At the HSE06 level, Pt substituting for Ni in ScRhNi4 (F-43m) (1 in 16) (remark: doubtful: the cells may be in different spin or electronic states, so their differences needn't come from the stated change) shows a density of states within about 0.4 eV of the Fermi level of 0.401 states/eV per atom, a spin polarisation near the Fermi level of -41.19 %, a net spin moment of the cell of 13.1 μB and a largest spin moment on one atom of 1.059 μB.